crystal; space group; functional; density [g/cm³]; energy above competing phases [meV/atom]; cohesive energy [eV/atom]
YCuZnP2; P3m1; r²SCAN; 5.25; -37; 4.17